Simulation summary

With RPBE, we obtain for Al diffusion along the Σ19 (116)[1-10] symmetric tilt grain boundary in bcc Mo (remark: the same calculation in r2SCAN missed its lab check; may depend on the cell's width; a lower path may exist) an activation energy including any defect formation (along [33-1]) of 3.18 eV, an activation energy in the easiest direction minus the bulk's of -2.59 eV and an activation energy in the easiest direction minus the bulk's, plus the segregation energy of -3.17 eV. Calculations on Ti diffusion along the coincidence interface of Rh(111) with Ti-terminated TiN(111) (matched at 16:13 surface cells, rotated by 13.9°, TiN strained by -0.4% and -0.4%) with DFT (r2SCAN) (remark: this method missed its lab check; an idealized interface; metastable, as the host can rebuild around the defect) yield an activation energy including any defect formation (along [-101]) of 3.33 eV, an activation energy including any defect formation (along [1-21]) of 3.33 eV, an activation energy in the easiest direction minus the bulk's of -0.39 eV and an activation energy in the easiest direction minus the bulk's, plus the segregation energy of -0.21 eV. With RPBE, we obtain for diffusion of Mo through the fcc Ir lattice (remark: the same calculation in r2SCAN missed its lab check) an activation energy including any defect formation of 4.37 eV. With RPBE, we obtain for P migration along the fcc Rh Σ11 (113)[1-10] symmetric tilt GB (remark: the same calculation in r2SCAN missed its lab check) an activation energy including any defect formation (along [1-10]) of 2.01 eV, an activation energy including any defect formation (along [33-2]) of 2.34 eV, an activation energy in the easiest direction minus the bulk's of 0.11 eV and an activation energy in the easiest direction minus the bulk's, plus the segregation energy of -0.74 eV. Calculations on S diffusion along the symmetric tilt grain boundary of hcp Ru with boundary plane (11-21) and tilt axis [1-100] with RPBE (remark: the same calculation in r2SCAN missed its lab check) yield an activation energy including any defect formation (along [1-100]) of 2.70 eV, an activation energy including any defect formation (along [11-2-6]) of 2.85 eV, an activation energy in the easiest direction minus the bulk's of -0.06 eV and an activation energy in the easiest direction minus the bulk's, plus the segregation energy of -1.32 eV. Calculations on Re transport along the coincidence interface of Mo(110) with β-Si3N4(0001) (matched at 15:2 surface cells, rotated by 19.5°, Si3N4 strained by 3.6% and 1.5%) with DFT-PBEsol (remark: the same calculation in r2SCAN missed its lab check; an idealized interface) yield an activation energy including any defect formation (along [-111]) of 4.09 eV, an activation energy including any defect formation (along [1-12]) of 4.09 eV, an activation energy in the easiest direction minus the bulk's of -0.22 eV and an activation energy in the easiest direction minus the bulk's, plus the segregation energy of -0.67 eV. Calculations on Ti grain-boundary diffusion in fcc Al along the Σ5 (310)[001] symmetric tilt boundary with DFT (r2SCAN) (remark: this method missed its lab check) yield an activation energy including any defect formation (along [001]) of 1.53 eV and an activation energy including any defect formation (along [1-30]) of 1.87 eV. Calculations on O diffusion along the Σ9 (221)[1-10] symmetric tilt grain boundary in fcc Ag with DFT (r2SCAN) (remark: this method missed its lab check) yield an activation energy including any defect formation (along [1-10]) of 0.17 eV, an activation energy including any defect formation (along [11-4]) of 0.90 eV, an activation energy in the easiest direction minus the bulk's of -0.30 eV and an activation energy in the easiest direction minus the bulk's, plus the segregation energy of -0.96 eV. Calculations on Pd transport along the coincidence interface of Cu(111) with β-Si3N4(0001) (matched at 9:1 surface cells, rotated by 0°, Si3N4 strained by -0.3% and -0.3%) with RPBE (remark: the same calculation in r2SCAN missed its lab check; an idealized interface) yield an activation energy including any defect formation (along [-101]) of 1.65 eV and an activation energy including any defect formation (along [1-21]) of 1.65 eV. Calculations on S diffusion along the coincidence interface of Ir(111) with Al-terminated α-Al2O3(0001) (matched at 3:1 surface cells, rotated by 30°, Al2O3 strained by -1.1% and -1.1%) with DFT (r2SCAN) (remark: this method missed its lab check; an idealized interface; the cell's two interfaces act on each other across the thin layer) yield an activation energy including any defect formation (along [-101]) of 2.14 eV, an activation energy including any defect formation (along [1-21]) of 2.14 eV, an activation energy in the easiest direction minus the bulk's of -0.57 eV and an activation energy in the easiest direction minus the bulk's, plus the segregation energy of -2.04 eV. With DFT-PBEsol, we obtain for O diffusion along the coincidence-site-lattice interface between Cu(111) and Ru(0001) (matched at 13:12 surface cells, rotated by 16.1°, Ru strained by -2.7% and -2.7%) (remark: the same calculation in r2SCAN missed its lab check; an idealized interface; metastable, as the host can rebuild around the defect) an activation energy including any defect formation (along [-101]) of 1.05 eV, an activation energy including any defect formation (along [1-21]) of 1.05 eV, an activation energy in the easiest direction minus the bulk's of 0.48 eV and an activation energy in the easiest direction minus the bulk's, plus the segregation energy of -0.43 eV. With DFT-PBEsol, we obtain for Pd diffusion along the symmetrical [1-10] tilt boundary (Σ = 3, (111) boundary plane) in face-centred cubic Cu (remark: the same calculation in r2SCAN missed its lab check) an activation energy including any defect formation (along [1-10]) of 2.14 eV, an activation energy including any defect formation (along [11-2]) of 2.14 eV, an activation energy in the easiest direction minus the bulk's of -0.06 eV and an activation energy in the easiest direction minus the bulk's, plus the segregation energy of -0.05 eV. Calculations on Al diffusion along the coincidence interface of Rh(111) with Si-terminated 3C-SiC(111) (matched at 4:3 surface cells, rotated by 30°, SiC strained by 0.7% and 0.7%) with DFT-PBEsol (remark: the same calculation in r2SCAN missed its lab check; an idealized interface) yield an activation energy including any defect formation (along [-101]) of 3.35 eV, an activation energy including any defect formation (along [1-21]) of 3.35 eV, an activation energy in the easiest direction minus the bulk's of -0.46 eV and an activation energy in the easiest direction minus the bulk's, plus the segregation energy of -0.54 eV. Calculations on Si diffusion along the coincidence interface of Ru(0001) with Si-terminated 3C-SiC(111) (matched at 4:3 surface cells, rotated by 30°, SiC strained by 1.4% and 1.4%) with DFT (r2SCAN) (remark: this method missed its lab check; an idealized interface) yield an activation energy including any defect formation (along [2-1-10]) of 3.09 eV, an activation energy including any defect formation (along [01-10]) of 3.09 eV, an activation energy in the easiest direction minus the bulk's of -1.23 eV and an activation energy in the easiest direction minus the bulk's, plus the segregation energy of -1.76 eV. With DFT (r2SCAN), we obtain for Ti diffusion along the symmetrical [1-10] tilt boundary (Σ = 3, (111) boundary plane) in body-centred cubic W (remark: this method missed its lab check) an activation energy including any defect formation (along [1-10]) of 2.54 eV, an activation energy including any defect formation (along [11-2]) of 2.54 eV, an activation energy in the easiest direction minus the bulk's of -3.03 eV and an activation energy in the easiest direction minus the bulk's, plus the segregation energy of -2.96 eV. With RPBE, we obtain for diffusion of S along the coincidence interface between Ir(111) and N-terminated TiN(111) (matched at 16:13 surface cells, rotated by 13.9°, TiN strained by 0.8% and 0.8%) (remark: the same calculation in r2SCAN missed its lab check; an idealized interface) an activation energy including any defect formation (along [-101]) of 1.29 eV, an activation energy including any defect formation (along [1-21]) of 1.29 eV, an activation energy in the easiest direction minus the bulk's of -1.34 eV and an activation energy in the easiest direction minus the bulk's, plus the segregation energy of -3.60 eV.